Calculated properties

At the isotropic Eliashberg theory in r²SCAN level, Nb₂B₂C (R3̄m, No. 166) shows a r2SCAN superconducting transition temperature from isotropic Eliashberg theory of 21.6 K. According to isotropic Eliashberg theory in r²SCAN, silicon dicarbide (P4₂/mmc, No. 131) has a r2SCAN superconducting transition temperature from isotropic Eliashberg theory of 0.0 K.